Computed values

Task: estimate the DFT (r2SCAN) result for Au3BiSb (#2).
Answer: electrons per atom (filled shells, Sb 5s) 1.9, band centre from the Fermi level (filled shells, Sb 5s) -9.19 eV, electrons per atom (filled shells, Sb 5p) 3.4 and band centre from the Fermi level (filled shells, Sb 5p) -3.64 eV

Task: estimate the r2SCAN+U result for Rb2UI4Br2 (#12).
Answer: distance to the next valence band of its spin 0.04 eV

Task: estimate the r2SCAN+rVV10 result for Ba8AgAu3 (R-3m).
Answer: mean Bader charge (Ba) 0.81 e, mean Bader charge (Ag) -1.49 e and mean Bader charge (Au) -1.67 e

Task: estimate the DFT (r2SCAN) result for FeCo2NiN (#123).
Answer: net magnetic moment 1.34 μB/atom

Task: estimate the DFT (r2SCAN) result for Y4RhAl3 (#25).
Answer: elastic constant (C11) 67.0 GPa, elastic constant (C12) 53.9 GPa, elastic constant (C13) 56.4 GPa, elastic constant (C22) 115 GPa, elastic constant (C23) 50.6 GPa and elastic constant (C33) 119 GPa

Q: What does DFT (r2SCAN) give for double perovskite Sr2ScOsO6?
A: The shear modulus is 82.6 GPa, the Young's modulus is 213 GPa, the Poisson ratio is 0.29, the density is 6.59 g/cm³, the hydrostatic bulk modulus is 169 GPa and the universal anisotropy index is 0.07.

Q: What does r2SCAN shifted to the HSE06 gap give for LiCuF4 (#12)?
A: The onset of direct absorption at 1 per μm is 3.51 eV, the calculated onset above band gap is 0.25 eV, the onset of direct absorption at 10 per μm is 4.03 eV, the direct absorption at 589 nm is 0.00 per μm and the efficiency of an ideal solar cell 0.5 μm thick by direct absorption is 1.1 %.

Task: estimate the DFT (r2SCAN) result for Sc10Si3As3 (P-62m).
Answer: resistivity times mean free path along worst axis 26.1 ×10⁻¹⁶ Ω m²

Q: What does DFT (r2SCAN) give for Fr2TlZrOF5 (#107)?
A: The volume is 21.9 Å³/atom.

Task: estimate the r2SCAN+U+rVV10 result for CsCu2TcI8 (#12).
Answer: sizes of spin moments (with spin-orbit coupling, Tc) 2.13 μB

Task: estimate the DFT (r2SCAN) result for Sc2Cu2In (#136).
Answer: absorption of a small sphere in water (400 to 700 nm) 19 μm²/μm³ and absorption of a small sphere in water (700 to 1350 nm) 5.9 μm²/μm³

Task: estimate the DFT (r2SCAN) result for Zr4C2PS (#187).
Answer: electrons per atom (filled shells, Zr 4d) 2.9, band centre from the Fermi level (filled shells, Zr 4d) -3.18 eV, electrons per atom (filled shells, C 2p) 3.3, band centre from the Fermi level (filled shells, C 2p) -3.08 eV, electrons per atom (filled shells, P 3p) 3.8 and band centre from the Fermi level (filled shells, P 3p) -2.83 eV

Task: estimate the DFT (r2SCAN) result for Ba2IrPdIn4 (#38).
Answer: calculated band gap 0.00 eV

Task: estimate the r2SCAN shifted to the HSE06 gap result for RbEr(SeO3)Cl2 (#14) (remark: 4f levels left out).
Answer: onset of direct absorption at 1 per μm 6.02 eV, calculated onset above band gap 0.06 eV, onset of direct absorption at 10 per μm 6.44 eV, direct absorption at 589 nm 0.00 per μm and efficiency of an ideal solar cell 0.5 μm thick by direct absorption 0.0 %

Q: What does DFT (r2SCAN) give for YNi4Cu8 (#139)?
A: The plasma frequency is 3.83 eV, the rms Fermi velocity is 3.84 ×10⁵ m/s, the resistivity times mean free path is 14.1 ×10⁻¹⁶ Ω m², the lowest plasma frequency is 3.80 eV, the highest plasma frequency is 3.84 eV and the resistivity times mean free path along best axis is 13.6 ×10⁻¹⁶ Ω m².

Q: What does r2SCAN shifted to the HSE06 gap give for KMnCrSe3 (#11)?
A: The calculated onset above band gap is 0.28 eV, the onset of direct absorption at 10 per μm is 2.49 eV, the direct absorption at 589 nm is 0.27 per μm and the efficiency of an ideal solar cell 0.5 μm thick by direct absorption is 17.8 %.